Simulation summary

diamond cubic Si, substitutional Pd dopant, charge -1, spin 1/2, about C1 symmetry, nucleus: Si with 3 Si at 2.34 to 2.38 Å and 1 Pd at 2.36 Å, 2.36 Å from the atom with the most spin
functional: DD-PBE0 on HSE06 geometries
remark: not the lowest state that a search found; the ground state is unsure
net spin on the atom (in its Voronoi cell): 0.147 electrons

4H-SiC, complex of a F interstitial and a Si monovacancy, 4H polytype, charge 0, spin 3/2, on the hexagonal site of Si, about Cs symmetry, nucleus: C with 3 Si at 1.83 to 1.84 Å, with the most spin, mean of 3 alike
functional: r²SCAN on HSE06 geometries
remark: a state with opposed spins is lower; not HSE06's ground state
net spin on the atom (in its Voronoi cell): 0.737 electrons